Calculated properties

According to MACE-MPA-0 (machine-learned potential), trigonal CaAl₂C₂ (P-3m1) ((0001)-plane biaxial strain: -1.2%) has a strain energy of 4.033 meV per atom and a half-trace of the in-plane stress tensor (compression negative) of -4.198 GPa.
At the EAM (force field) level, tetragonal Zr₅Co (P4/mmm) (+3% shear deformation between [100] and [001]) shows a strain energy of 3.318 meV per atom and a shear stress σ_s of 1.731 GPa.
At the LDA level, rhombohedral KTlPb₂Cl₆ (R3) ((10-10)-plane biaxial strain: +1%) shows a strain energy of 0.204 meV per atom and a half-trace of the in-plane stress tensor (compression negative) of 0.129 GPa.
According to r2SCAN+D3(BJ)-ATM, monoclinic TaAu₅ (C2/m) ((001)-plane biaxial strain: -1.5%) (remark: doubtful) has a strain energy of 4.298 meV per atom.
According to PBEsol+D3, rhombohedral LiAuH₂ (R-3m) (ε = -3% along [11-20], all other strain components zero) has a strain energy of 2.406 meV per atom and a σ_uniaxial (tensile > 0) of -2.861 GPa.
At the PET-OMAD-S (machine-learned potential) level, AlB4N3P2 (R3m) (-3% biaxial strain in the (0001) plane, other dimensions held) shows a strain energy of 28.06 meV per atom and a half-trace of the in-plane stress tensor (compression negative) of -17.59 GPa.
At the r2SCAN+D3(BJ) level, orthorhombic RbBa₂TaO₅ (Immm) ((010)-plane biaxial strain: -1.6%) shows a strain energy of 6.109 meV per atom and a half-trace of the in-plane stress tensor (compression negative) of -3.540 GPa.
At the rev-vdW-DF2 level, orthorhombic Li₃Cl₂At (Imm2) ((001)-plane biaxial strain: +2.4%) shows a strain energy of 0.590 meV per atom and a half-trace of the in-plane stress tensor (compression negative) of 0.144 GPa.